DFT results

We ran DFT (PBEsol) on SrAl2S4 (space group I422, No. 97) and found that its bulk modulus B is 40 GPa. When Li2YO6I (space group R-3, No. 148) is calculated with SevenNet-0+D3(BJ) (machine-learned potential), the bulk modulus B is 102 GPa. When SrLaPt2Sb2 (space group P-3m1, No. 164) is calculated with SevenNet-l3i5 (machine-learned potential), the bulk modulus B is 73 GPa. When ScInN2 (space group P3m1, No. 156) is calculated with PET-OMat-S (machine-learned potential), the bulk modulus B is 128 GPa. We ran DFT (PBEsol) on NbFe4Pd (space group F-43m, No. 216) and found that its bulk modulus B is 221 GPa. When TaW4Mo (space group Cmm2) is calculated with EAM (force field), the bulk modulus B is 281 GPa. When Au2GeSb (space group R-3m) is calculated with DFT (PBEsol), the bulk modulus B is 101 GPa. We ran DFT (PBEsol) on Zr3Ti3MgSe2 (space group P-62m, No. 189) and found that its bulk modulus B is 123 GPa. We ran DFT (PBEsol) on In3BP3Sb (space group Amm2, No. 38) and found that its bulk modulus B is 70 GPa. We ran DFT (PBEsol) on AgCu5 (space group Cmmm, No. 65) and found that its bulk modulus B is 157 GPa. When Zr2AuGa (space group Pmmm, No. 47) is calculated with HSE06 hybrid DFT, the bulk modulus B is 128 GPa. When V3AuCu (space group I4mm, No. 107) is calculated with DFT (PBEsol), the bulk modulus B is 196 GPa.